Computed values

sinoite (Si₂N₂O), nitrogen–fluorine defect pair (N_O–F_O), defect charge 0, Cs point symmetry by RPBE at r²SCAN's lattice -> ⟨d(N–Si)⟩ over 2 Si neighbors of the defect N 1.629 Å, ⟨d(F–Si)⟩ over 2 Si neighbors of the defect F 1.803 Å